DFT results

1. CuAu-ordered GaAlAs2 (P-4m2, tetragonal), K(Ga) center, ordered alloy: r2SCAN Bader charge of the K atom in charge state +1 0.75 e, Bader charge of the K atom in charge state -1 0.72 e, Bader charge of the K atom in charge state -2 0.72 e
2. C-type Dy2O3, K(Dy) center, substitutional site 8a, coordination number 6 with O ligands, mean bond length at the site 2.28 Å: r2SCAN Bader charge of the K atom in charge state -2 0.79 e
3. In4AsP3 (P-43m), interstitial K, an ordered alloy: r²SCAN+rVV10 Bader charge of the K atom in charge state +1 0.65 e
4. α-quartz GeO2 (P3_121, trigonal), K(i) center: r2SCAN Bader charge of the K atom in charge state +1 0.83 e